DFT results

| crystal | space group | method | result |
|---|---|---|---|
| Nb$_2$GaAgS$_5$ | P2$_1$/m | r2SCAN+rVV10 | density ρ 5.05 g/cm^3; formation energy ΔE$_{cp}$ relative to the most competing phases 36 meV atom⁻¹; atomization energy per atom 4.90 eV/atom |
| Mn3Pt2Se8 | C2/m | r²SCAN | magnetic moment per atom 1.0 μB/atom |
| CuBaC$_2$ | P4/mmm | the learned potential PET-MAD, at its own relaxed structure and not DFT's | MLIP-relaxed volume 21.49 A^3/atom; formation energy from a machine learning potential at its own optimized geometries -0.042 eV/atom; ΔE$_{MLIP}$ vs. competing phases (all phases MLIP-relaxed) 84 meV atom⁻¹ |
| Cr$_3$Y$_2$Si$_4$ | Cmcm | r²SCAN | largest local moment 2.88 μ_B; net magnetization 0.00 T; magnitude of the spin polarisation of the Fermi-level density of states 0.00 %; energy advantage of parallel spin alignment over the best alternative arrangement -306 meV per magnetic atom |